Simulation summary

| formula | system | functional | remark | initial-state O 1s binding-energy shift (relative to its element's mean in the defect-free film) [eV] | initial-state O 1s binding-energy shift (relative to the same atom without the defect) [eV] |
|---|---|---|---|---|---|
| amorphous oxide with a metal composition of In:Ga:Zn = 5:1:3 | O atom (bonded to 4 In; 3.95 Å from the defect) at an O vacancy (charge 0; the missing O was bonded to 3 In and 1 Zn; nearest metals Zn at 1.7 Å, In at 2.0 Å, In at 2.2 Å, In at 2.8 Å and Zn at 3.0 Å) | r2SCAN | not checked against measurements; a learned potential made the glass; it may ionize in a larger cell; with the core hole its sign may differ | 0.04 | -0.03 |
| gallium zinc oxide (amorphous, 5 Ga per 1 Zn) | O atom (bonded to 2 Ga and 1 Zn; 3.55 Å from the defect) at an O vacancy holding two H (charge 0; as two H on metals; the missing O was bonded to 3 Ga; nearest metals Ga at 1.7 Å, Ga at 1.9 Å, Ga at 2.1 Å, Zn at 2.9 Å and Ga at 3.0 Å) | r2SCAN | not checked against measurements; a learned potential made the glass; with the core hole its sign may differ | 0.11 | -0.17 |
| amorphous oxide with a metal composition of In:Ga:Zn = 3:1:2 | O atom (bonded to 1 Ga and 3 Zn; 3.49 Å from the defect) at interstitial H (charge -1; as a hydroxyl; nearest metals Ga at 2.3 Å, Zn at 2.5 Å, In at 2.6 Å, In at 2.8 Å and Zn at 2.8 Å) | r2SCAN | not checked against measurements; a learned potential made the glass; it may ionize in a larger cell; metals trap two of the electrons, and in HSE06 such forms are almost never as stable as charge +1; without the cell's charged background, about 0.2 eV higher per unit of positive charge; with the core hole its sign may differ | 0.53 | 0.09 |
| gallium zinc oxide (amorphous, 2 Ga per 1 Zn) | O atom (neighbours Zn at 1.92 Å (which has 4 O), Zn at 2.00 Å (4 O), Ga at 2.04 Å (5 O), Ga at 2.05 Å (5 O); 3.74 Å from the defect) at interstitial H (charge -1; as H on metal; nearest metals Ga at 1.5 Å, Ga at 2.6 Å, Ga at 2.8 Å, Ga at 3.1 Å and Zn at 3.1 Å) | r2SCAN | not checked against measurements; a learned potential made the glass; usually not the lowest form at this charge; includes a lasting rearrangement of the glass; without the cell's charged background, about 0.2 eV higher per unit of positive charge; with the core hole its sign may differ | -0.09 | -0.59 |